| Compound | System | Theory | Remark | ⁷¹Ga NMR quadrupolar coupling parameter C_Q [MHz] |
|---|---|---|---|---|
| amorphous InGaZnO4 | Ga atom (bonded to 4 O; 2.66 Å from the defect) at interstitial H (charge -1; as a hydroxyl; nearest metals Ga at 2.2 Å, Zn at 2.3 Å, Ga at 2.7 Å, Ga at 2.7 Å and In at 3.0 Å) | HSE06 on r2SCAN geometries | such values missed their lab check; a learned potential made the glass; metals trap two of the electrons, and in HSE06 such forms are almost never as stable as charge +1 | 15.1 |